First-principles data

| compound | symmetry | system | method | frequency at 50% cumulative lattice thermal conductivity for 100 nm grains [cm^-1] | frequency at 90% cumulative lattice thermal conductivity for 100 nm grains [cm^-1] |
|---|---|---|---|---|---|
| aluminium arsenate | I-4 | at 600 kelvin | r2SCAN | 81 | 191 |